DFT results

Within LC-ωPBE-D3(BJ)/SMD//B3LYP-D4, the scission of the Si-N bond of Si(NH2)3-NH2 (a Si3N4 model cluster) by NH2O⁻ in aqueous solution (3 further explicit waters, etchant at 1 mol/L, associative path) (remark: this method missed its lab check; the change with temperature is unreliable; ωB97M-V's Si-N barriers are far below those from measured etch rates) is found to have a log10 k (Eyring, per bond, k in s⁻¹, 80 °C, 1 M etchant) of 2.7. H3O⁺-mediated Si–N hydrolysis in the SiN_x cluster model Si(NH2)F2-NH2 in aqueous acid (3 further explicit waters, etchant at 1 mol/L, associative path) was studied in DLPNO-CCSD(T)/CBS//B3LYP-D4 plus ωB97M-V/SMD solvation (remark: this method missed its lab check; the change with temperature is unreliable; another path, with a much lower barrier, may be taken instead; ωB97M-V's Si-N barriers are far below those from measured etch rates), where its log10 k (Eyring, per bond, k in s⁻¹, 80 °C, 1 M etchant) equals 3.6 and its log10 k (Eyring, per bond, k in s⁻¹, 160 °C, 1 M etchant) equals 5.2. the aqueous cleavage of the Si-O bond of Si(OSi(OH)3)2F-OSi(OH)3 (a cluster model of SiO2) by water (3 further explicit waters, in pure water, associative path) was studied in ωB97M-V/C-PCM//B3LYP-D4 (remark: this method missed its lab check; the change with temperature is unreliable), where its log10 of the Eyring rate constant per bond (s⁻¹) in pure water at 80 °C equals 1.8 and its log10 of the Eyring rate constant per bond (s⁻¹) in pure water at 160 °C equals 1.9. Within r²SCAN-D4/SMD//B3LYP-D4, the aqueous cleavage of the Si-O bond of Si(OH)3-OSiH3 (a cluster model of SiO2) by OH⁻ (2 further explicit waters, etchant at 1 mol/L, associative path) (remark: this method missed its lab check; the change with temperature is unreliable) is found to have a log10 k (Eyring, per bond, k in s⁻¹, 80 °C, 1 M etchant) of 5.3. Within PBE0-D3(BJ)/SMD//B3LYP-D4, the wet-etch step in which aqueous HF2⁻ breaks the SiF-Si dimer backbond of the H-capped Si9 cage cut from Si(100) (3 further explicit waters, etchant at 1 mol/L, associative path) (remark: this method missed its lab check; the change with temperature is unreliable; rough, as its top isn't a saddle; B3LYP-D4 and ωB97M-V disagree, so the saddle may be misplaced) is found to have a log10 k (Eyring, per bond, k in s⁻¹, 80 °C, 1 M etchant) of -1.0. Within r²SCAN-D4/SMD//B3LYP-D4, the hydrolysis of the Si–C bond of Si(OSiH3)3-CH3 (a low-k organosilicate cluster model) in aqueous solution (3 further explicit waters, in pure water, associative path) (remark: this method missed its lab check; the change with temperature is unreliable) is found to have a log10 of the Eyring rate constant per bond (s⁻¹) in pure water at 80 °C of -16.2 and a log10 of the Eyring rate constant per bond (s⁻¹) in pure water at 160 °C of -12.7. Within LC-ωPBE-D3(BJ)/SMD//B3LYP-D4, the Si-N bond-breaking reaction of the SiON model cluster Si(OSiH3)3-NHSiH3 by acid hydrolysis with H3O⁺ as the aqueous etchant (3 further explicit waters, etchant at 1 mol/L, associative path) (remark: this method missed its lab check; the change with temperature is unreliable; ωB97M-V's Si-N barriers are far below those from measured etch rates) is found to have a log10 k (Eyring, per bond, k in s⁻¹, 80 °C, 1 M etchant) of 3.2 and a log10 k (Eyring, per bond, k in s⁻¹, 160 °C, 1 M etchant) of 3.1. Within LC-ωPBE-D3(BJ)/SMD//B3LYP-D4, the aqueous cleavage of the Si-H bond of SiH(GeH3)2-H (a cluster model of SiGe) by water (3 further explicit waters, in pure water, direct path with no adduct) (remark: this method missed its lab check; the change with temperature is unreliable) is found to have a log10 of the Eyring rate constant per bond (s⁻¹) in pure water at 80 °C of -8.0 and a log10 of the Eyring rate constant per bond (s⁻¹) in pure water at 160 °C of -5.7.